HCOOH on fully dehydroxylated α-quartz SiO2(0001), closed by siloxane bridges (intact molecule, surface coverage 0.70 nm^-2) was studied in r²SCAN+rVV10, where its d_min(H_ads···O_surf), nonbonded equals 2.33 Å, its largest adsorption-induced change in C-O bond length equals -0.007 Å, its largest adsorption-induced change in O-H bond length equals 0.003 Å and its largest adsorption-induced change in C-H bond length equals 0.001 Å.
atomic H adsorbed on hydroxylated α-Al2O3(0001), with 15.3 bridging OH per nm² (0.73/nm² coverage) was studied in r²SCAN+rVV10, where its d_min(H_ads···O_surf), nonbonded equals 1.98 Å.
C2H2 adsorbed on Si(100)-(2×1), with one OH and one H on each dimer, and every OH on the same side of the row (coverage 0.85 per nm², intact) was studied in r²SCAN+rVV10 (remark: at best metastable, as a reacted form is lower in r2SCAN+rVV10), where its d_min(H_ads···O_surf), nonbonded equals 2.05 Å, its largest adsorption-induced change in C-H bond length equals 0.010 Å and its largest Δd(C-C) on adsorption equals 0.003 Å.
Within r²SCAN+rVV10, CHF3 adsorbed on 4H-SiC(0001) with monolayer OH termination of the top Si atoms (intact molecule, surface coverage 1.02 nm^-2) (remark: an idealized termination) is found to have a d_min(H_ads···O_surf), nonbonded of 2.26 Å, a largest adsorption-induced change in C-F bond length of 0.008 Å and a largest adsorption-induced change in C-H bond length of 0.000 Å.